{"formula": "(0001)-oriented wurtzite-type Al0.86B0.14N between N-terminated WN(0001) electrodes at zero bias", "case": "WN of NiAs structure type constrained to the film's in-plane cell, ordered alloy 8 cationic layers thick with minority cations along zigzag chains, one domain, sharp interfaces", "xc": "r2SCAN+rVV10", "remark": "not checked against measurements", "minimum in-plane principal strain applied to the electrode to match the film (positive for tension) [%]": -5.5, "higher principal epitaxial strain of the electrode on the film (tensile positive) [%]": -5.2}
{"formula": "short-circuited V(001)/PbZr0.5Ti0.5O3(001)/V(001) capacitor with a tetragonal P4mm film", "case": "17 cation planes thick, ending in PbO, ordered alloy, bcc V strained to fit the film, single domain", "xc": "r2SCAN+rVV10", "remark": "not checked against measurements", "minimum in-plane principal strain applied to the electrode to match the film (positive for tension) [%]": -5.3, "higher principal epitaxial strain of the electrode on the film (tensile positive) [%]": -5.3}
{"formula": "monoclinic P21/c ZrO2 (001) sandwiched between Ta-terminated TaN(111) electrodes under short-circuit conditions", "case": "8 cation planes thick, clamped to the polar phase's lattice, twofold axis a along the polar phase's long axis, rock-salt TaN strained to fit the film, abrupt single-domain model", "xc": "r2SCAN+rVV10", "remark": "not checked against measurements", "minimum in-plane principal strain applied to the electrode to match the film (positive for tension) [%]": -2.2, "higher principal epitaxial strain of the electrode on the film (tensile positive) [%]": -1.9}
{"formula": "short-circuited Al(001)/BaTiO3(001)/Al(001) capacitor with a tetragonal P4mm film", "case": "17 cation planes thick, ending in BaO, fcc Al strained to fit the film, started as one domain", "xc": "r2SCAN+rVV10", "remark": "not checked against measurements", "minimum in-plane principal strain applied to the electrode to match the film (positive for tension) [%]": -0.5, "higher principal epitaxial strain of the electrode on the film (tensile positive) [%]": -0.5}
{"formula": "t-phase (P42/nmc) ZrO2(100) capacitor with shorted top and bottom Ru(0001) electrodes", "case": "8 cation planes thick, clamped to the polar phase's lattice, pseudocubic indices, fourfold axis in the plane along the polar phase's long axis, hcp Ru strained to fit the film, abrupt single-domain model", "xc": "r2SCAN+rVV10", "remark": "not checked against measurements", "minimum in-plane principal strain applied to the electrode to match the film (positive for tension) [%]": -5.5, "higher principal epitaxial strain of the electrode on the film (tensile positive) [%]": 3.2}